First-principles data

Calculations on the Cr interstitial in ordered In0.5Al0.5P (P-4m2) with DD-RSH-CAM (remark: a lower state may be missing; this method missed its lab check on levels) yield a zero phonon line (electron capture at charge +2) of 1.99 eV, a relaxation energy (electron capture at charge +2) of 0.18 eV, a mean phonon energy (electron capture at charge +2) of 38 meV, a lower bound on the Huang Rhys factor (electron capture at charge +2) of 4.8, a classical barrier to nonradiative capture (electron capture at charge +2) of 4.49 eV and an emission peak if radiative (electron capture at charge +2) of 1.81 eV. With DD-RSH-CAM, we obtain for K on Ge's site in zinc-blende GeSi (F-43m) (remark: not converged with the cell's size) a zero phonon line (hole capture at charge -1) of 0.65 eV, a relaxation energy (hole capture at charge -1) of 0.12 eV, a mean phonon energy (hole capture at charge -1) of 32 meV, a lower bound on the Huang Rhys factor (hole capture at charge -1) of 3.8, a classical barrier to nonradiative capture (hole capture at charge -1) of 0.56 eV and an emission peak if radiative (hole capture at charge -1) of 0.52 eV.